Calculated properties

| crystal | space group | system | theory | median free path (heat carriers) [nm] | median speed (heat carriers) [km/s] | median lifetime (heat carriers) [ps] |
|---|---|---|---|---|---|---|
| CsCl-type CoTi | - | at 300 kelvin | r²SCAN | 49 | 2.7 | 18 |
| Ga-1212 GaCu₂EuSr₂O₇ | - | at 600 kelvin | r²SCAN | 6.9 | 2.7 | 2.6 |
| tin telluride | Pnma | at 300 kelvin | r²SCAN+rVV10 | 9.8 | 1.2 | 8.6 |
| AlLiP₂S₆ | C2/c | at 300 kelvin | r²SCAN+rVV10 | 34 | 2.9 | 9.8 |
| cubic strontium fluoride | Fm-3m | at 300 kelvin | r²SCAN | 21 | 2.8 | 7.1 |
| Ta₆Mg₃O₁₁ | P-3m1 | at 300 kelvin | r²SCAN | 140 | 3.1 | 48 |
| Mn2PtSe6 | C2/m | at 600 K | r²SCAN+rVV10 | 35 | 2.1 | 15 |
| V₂TiO₄ | Fd-3m | at 600 kelvin | r²SCAN+U | 34 | 3.6 | 8.7 |
| perovskite CuSeO3 | Pnma | at 600 K | r²SCAN | 11 | 2.4 | 4.0 |
| BiAgOF₂ | Cmcm | at 300 kelvin | r²SCAN | 5.5 | 1.7 | 4.1 |
| RhNiY₂O₆ | P2₁/c | at 300 kelvin | r²SCAN+U | 38 | 3.1 | 8.5 |
| cobalt orthoborate | Pnnm | at 300 kelvin | r²SCAN+U | 28 | 3.5 | 7.1 |
| Ag2Mg3F8 | C2/m | at 300 K | r²SCAN | 7.2 | 2.0 | 4.2 |
| LaCN₂Cl | P2₁/m | at 300 kelvin | r²SCAN | 17 | 2.7 | 6.3 |
| strontium zinc oxysulfide | Cmc2₁ | at 300 kelvin | r²SCAN | 29 | 2.3 | 11 |
| ilmenite CdSnO3 | R-3 | at 300 K | r²SCAN | 78 | 2.8 | 22 |